formula & space group & system & method & remark & result \\
\hline
wurtzite AlN & P63mc & Sc on Al's site next to a vacancy of N, charge 0, spin 1/2, about Cs symmetry, nucleus: Al with 3 N at 1.89 to 1.92 Å, 2.99 Å from the atom with the most spin, mean of 2 alike & PBEsol on HSE06 geometries & the sign means little, as η is near 1 & ²⁷Al quadrupolar coupling constant -5.07 MHz \\
theta-Al2O3 & C2/m & (F(O)–N(O)) defect complex, charge -1, spin 1/2, on the O site with 3 Al at a mean 1.83 Å and the O site with 4 Al at a mean 1.93 Å, about C1 symmetry, nucleus: Al with 4 O at 1.78 to 1.85 Å, 2.6 Å from the atom with the most spin & HSE06 & this charge is never the stable one & ²⁷Al quadrupolar coupling constant 4.49 MHz; quadrupole asymmetry parameter 0.74; Voronoi spin population of the atom 0.206 electrons; integrated s spin density inside the atomic PAW sphere 0.026 electrons; p-orbital spin population in the atom's PAW sphere 0.035 electrons; d contribution to the site's PAW-sphere spin magnetisation 0.017 electrons \\